Relaxed structures from a DFT study of F on O's site next to interstitial H in SnO (P4/nmm)

They can include metastable forms, forms that only their symmetry keeps from distorting, and reference structures, such as a clean host or a free molecule. Many lattices were held, and may come from another functional. Learned potentials proposed many of the starting structures, and made any amorphous part.

A supercell with the defect (1 F, 1 H, 35 O and 36 Sn atoms), relaxed in r2SCAN:
73
Lattice="-3.8079 3.8079 -9.8774 11.4238 0 0 -3.8079 -11.4238 0" pbc="T T T"
O 4.767 -0.982 -9.857
O 2.826 -2.859 -9.807
O 0.949 -0.928 -9.845
O 2.882 0.955 -9.819
Sn -2.855 -6.749 -8.781
Sn 0.954 -6.657 -8.755
Sn -6.669 -6.581 -8.787
F -2.857 -0.949 -8.821
Sn 0.87 -2.829 -8.72
Sn 4.808 -2.848 -8.724
Sn 0.909 0.946 -8.727
Sn 4.839 0.921 -8.723
Sn -2.838 -3.088 -8.616
Sn -2.876 1.189 -8.624
Sn -0.941 -8.574 -6.086
Sn 2.844 -8.568 -6.096
Sn -4.761 -8.549 -6.076
Sn -0.945 -4.78 -6.091
Sn 6.659 -4.772 -6.054
Sn 2.856 -4.747 -6.081
Sn 2.86 -0.954 -6.073
Sn 6.662 -0.972 -6.071
Sn -0.947 -0.928 -6.08
O 2.849 -6.654 -4.955
O -0.956 -2.858 -4.966
O -2.835 -8.564 -4.944
O 0.959 -8.577 -4.911
O 4.738 -8.57 -4.948
O -0.938 -6.682 -4.928
O 6.649 -6.668 -4.894
O -2.842 -4.785 -4.92
O 0.956 -4.757 -4.933
O 4.749 -4.751 -4.903
O 6.675 -2.873 -4.902
O 2.844 -2.843 -4.922
O 4.758 -0.967 -4.929
O 0.952 -0.937 -4.915
O 8.581 -0.941 -4.917
O 2.863 0.947 -4.932
O 6.652 0.947 -4.937
O -0.95 0.985 -4.912
Sn -2.842 -6.67 -3.758
Sn 0.957 -6.672 -3.788
Sn 4.733 -6.67 -3.766
Sn -2.833 -2.865 -3.773
Sn 0.938 -2.847 -3.793
Sn 4.767 0.942 -3.777
Sn 0.955 0.972 -3.776
Sn 8.559 0.962 -3.782
Sn 4.755 -2.86 -3.748
Sn -0.976 -4.783 -1.277
Sn 2.885 -4.736 -1.274
Sn -0.909 -8.552 -1.204
Sn 2.845 -8.572 -1.201
Sn 6.628 -8.491 -1.17
H 0.956 -4.752 -1.235
Sn 2.817 -0.965 -1.209
Sn 6.703 -1.017 -1.168
Sn 10.474 -0.944 -1.203
Sn 6.663 -4.762 -1.1
O -0.956 -10.473 -0.058
O 6.631 -10.372 -0.056
O -2.803 -8.495 -0.071
O 4.719 -1.019 -0.077
O 0.907 -0.842 -0.059
O 2.887 -10.561 -0.046
O 0.995 -8.68 -0.044
O 4.668 -8.511 -0.014
O -0.793 -6.62 -0.012
O 2.715 -6.579 -0.044
O -0.823 -2.934 -0.048
O 2.704 -2.892 -0.015
O 8.663 -1.002 0.001

A supercell with the defect (1 F, 1 H, 35 O and 36 Sn atoms), relaxed in HSE06:
73
Lattice="-3.8079 3.8079 -9.8774 11.4238 0 0 -3.8079 -11.4238 0" pbc="T T T"
O 4.762 -0.983 -9.854
O 2.825 -2.863 -9.811
O 0.955 -0.926 -9.842
O 2.884 0.959 -9.821
Sn -2.855 -6.746 -8.791
Sn 0.953 -6.659 -8.761
Sn -6.668 -6.581 -8.795
F -2.854 -0.948 -8.805
Sn 0.873 -2.831 -8.727
Sn 4.806 -2.849 -8.733
Sn 0.914 0.949 -8.734
Sn 4.838 0.922 -8.731
Sn -2.838 -3.087 -8.631
Sn -2.876 1.19 -8.636
Sn -4.76 -8.552 -6.07
Sn -0.942 -8.571 -6.075
Sn 2.841 -8.568 -6.086
Sn -0.946 -4.779 -6.082
Sn 6.657 -4.772 -6.051
Sn 2.856 -4.748 -6.071
Sn 2.857 -0.957 -6.059
Sn 6.657 -0.97 -6.064
Sn -0.942 -0.929 -6.069
O 4.737 -8.574 -4.951
O 2.848 -6.654 -4.952
O -0.956 -2.859 -4.962
O -2.834 -8.563 -4.942
O 0.956 -8.575 -4.905
O -0.939 -6.679 -4.925
O 6.647 -6.67 -4.899
O -2.847 -4.784 -4.924
O 0.956 -4.759 -4.933
O 4.75 -4.753 -4.903
O 6.673 -2.871 -4.908
O 2.843 -2.848 -4.915
O 4.753 -0.967 -4.926
O -2.843 -0.939 -4.922
O 0.954 -0.94 -4.904
O 2.862 0.947 -4.932
O 6.647 0.947 -4.932
O -0.946 0.985 -4.908
Sn -2.846 -6.668 -3.767
Sn 0.955 -6.669 -3.792
Sn 4.735 -6.671 -3.775
Sn -2.837 -2.863 -3.784
Sn 0.938 -2.854 -3.794
Sn 4.757 -2.862 -3.755
Sn 4.764 0.942 -3.782
Sn 0.956 0.973 -3.78
Sn 8.558 0.96 -3.79
Sn -0.98 -4.783 -1.274
Sn 2.889 -4.734 -1.268
Sn -0.911 -8.553 -1.199
Sn 2.848 -8.572 -1.196
Sn 6.627 -8.494 -1.164
H 0.956 -4.749 -1.235
Sn 2.818 -0.964 -1.203
Sn 6.703 -1.015 -1.163
Sn 10.473 -0.943 -1.197
Sn 6.663 -4.762 -1.094
O -0.955 -10.472 -0.06
O 6.63 -10.368 -0.052
O 0.997 -8.681 -0.051
O -2.802 -8.497 -0.072
O -0.824 -2.935 -0.052
O 4.717 -1.018 -0.078
O 0.906 -0.838 -0.062
O 2.887 -10.566 -0.047
O 4.665 -8.511 -0.013
O -0.793 -6.621 -0.017
O 2.716 -6.576 -0.047
O 2.702 -2.891 -0.017
O 8.666 -1.002 -0.002

A supercell with the defect (1 F, 1 H, 35 O and 36 Sn atoms), relaxed in PBEsol:
73
Lattice="-3.8079 3.8079 -9.8774 11.4238 0 0 -3.8079 -11.4238 0" pbc="T T T"
O 4.772 -0.984 -9.857
O 2.822 -2.854 -9.802
O 0.944 -0.923 -9.843
O 2.885 0.954 -9.817
Sn -2.855 -6.748 -8.785
Sn -6.667 -6.577 -8.788
F -2.851 -0.95 -8.8
Sn 0.956 -6.658 -8.747
Sn 4.811 -2.852 -8.715
Sn 0.863 -2.83 -8.711
Sn 4.845 0.922 -8.716
Sn 0.908 0.956 -8.721
Sn -2.832 -3.099 -8.622
Sn -2.876 1.198 -8.625
Sn -4.762 -8.551 -6.082
Sn -0.94 -8.57 -6.093
Sn 2.842 -8.571 -6.1
Sn -0.942 -4.782 -6.094
Sn 6.657 -4.769 -6.057
Sn 2.856 -4.746 -6.081
Sn 2.856 -0.96 -6.071
Sn 6.656 -0.975 -6.077
Sn -0.938 -0.924 -6.085
O 2.85 -6.654 -4.953
O -0.953 -2.858 -4.968
O -2.835 -8.559 -4.945
O 0.961 -8.576 -4.907
O 4.736 -8.576 -4.944
O -0.939 -6.682 -4.921
O 6.644 -6.668 -4.896
O -2.843 -4.784 -4.918
O 0.955 -4.762 -4.921
O 4.75 -4.749 -4.895
O 6.675 -2.869 -4.892
O 2.839 -2.85 -4.907
O 4.75 -0.973 -4.92
O -2.839 -0.941 -4.926
O 0.956 -0.937 -4.897
O 6.646 0.941 -4.936
O -0.946 0.986 -4.904
O 2.863 0.951 -4.936
Sn 0.956 -6.674 -3.772
Sn 4.731 -6.673 -3.755
Sn -2.828 -2.861 -3.765
Sn 0.935 -2.852 -3.773
Sn 4.763 0.941 -3.766
Sn 0.958 0.977 -3.763
Sn 8.556 0.957 -3.772
Sn -2.845 -6.67 -3.747
Sn 4.754 -2.861 -3.729
Sn -0.988 -4.788 -1.286
H 0.957 -4.749 -1.255
Sn 2.9 -4.727 -1.283
Sn 2.855 -8.576 -1.218
Sn -0.911 -8.549 -1.224
Sn 6.625 -8.487 -1.178
Sn 2.819 -0.964 -1.228
Sn 6.71 -1.019 -1.18
Sn 10.473 -0.941 -1.217
Sn 6.663 -4.762 -1.105
O 2.889 -10.56 -0.051
O -0.957 -10.47 -0.071
O 6.633 -10.373 -0.059
O 0.998 -8.683 -0.062
O -2.807 -8.492 -0.08
O 2.723 -6.584 -0.059
O -0.826 -2.931 -0.059
O 4.723 -1.016 -0.089
O 0.91 -0.838 -0.067
O 4.675 -8.515 -0.01
O -0.795 -6.625 -0.014
O 2.709 -2.883 -0.02
O 8.663 -1.001 0

A supercell with the defect (1 F, 1 H, 35 O and 36 Sn atoms), relaxed in RPBE:
73
Lattice="-3.8079 3.8079 -9.8774 11.4238 0 0 -3.8079 -11.4238 0" pbc="T T T"
O -4.585 -2.813 -9.876
O 4.776 -0.993 -9.863
O 4.873 2.8 -9.871
O 2.813 -2.854 -9.79
O 0.936 -0.917 -9.832
O 2.892 0.955 -9.811
Sn -2.855 -6.764 -8.761
Sn -6.671 -6.567 -8.764
Sn 0.963 -6.66 -8.716
Sn 4.813 -2.85 -8.684
Sn 0.853 -2.83 -8.682
F -2.824 -0.954 -8.683
Sn 4.854 0.915 -8.693
Sn 0.909 0.963 -8.689
Sn -2.823 -3.129 -8.593
Sn -2.885 1.218 -8.591
Sn -0.928 -8.56 -6.123
Sn 2.839 -8.573 -6.13
Sn -4.768 -8.55 -6.11
Sn -0.939 -4.798 -6.131
Sn 6.656 -4.766 -6.087
Sn 2.857 -4.734 -6.121
Sn 2.846 -0.96 -6.098
Sn 6.651 -0.976 -6.11
Sn -0.918 -0.912 -6.114
O -2.834 -8.547 -4.967
O 2.858 -6.644 -4.978
O -0.949 -2.863 -4.999
O 2.865 0.96 -4.951
O 0.971 -8.575 -4.899
O 4.726 -8.58 -4.945
O -0.931 -6.684 -4.908
O 6.632 -6.669 -4.902
O -2.843 -4.792 -4.926
O 0.957 -4.765 -4.94
O 4.752 -4.737 -4.901
O 2.832 -2.85 -4.907
O 6.683 -2.865 -4.892
O 4.74 -0.977 -4.93
O -2.828 -0.937 -4.947
O 0.958 -0.929 -4.876
O 6.643 0.93 -4.937
O -0.94 0.999 -4.894
Sn 0.971 -6.667 -3.753
Sn -2.817 -2.859 -3.76
Sn 0.927 -2.859 -3.756
Sn 8.555 0.952 -3.751
Sn -2.849 -6.671 -3.728
Sn 4.723 -6.668 -3.741
Sn 4.754 -2.857 -3.707
Sn 4.761 0.936 -3.747
Sn 0.965 0.997 -3.741
Sn -0.978 -4.798 -1.308
Sn 2.895 -4.72 -1.297
Sn 2.81 -0.971 -1.25
Sn 2.858 -8.582 -1.243
Sn -0.908 -8.547 -1.245
Sn 6.618 -8.478 -1.203
H 0.96 -4.75 -1.222
Sn 6.719 -1.024 -1.204
Sn -0.95 -0.942 -1.245
Sn 6.659 -4.764 -1.123
O -0.962 -10.471 -0.073
O 6.633 -10.359 -0.063
O 1.005 -8.7 -0.063
O -2.804 -8.479 -0.084
O 2.714 -6.58 -0.069
O -0.814 -2.949 -0.064
O 4.719 -1.023 -0.104
O 0.899 -0.832 -0.065
O 2.897 -10.578 -0.04
O 4.664 -8.513 -0.007
O 2.697 -2.882 -0.003
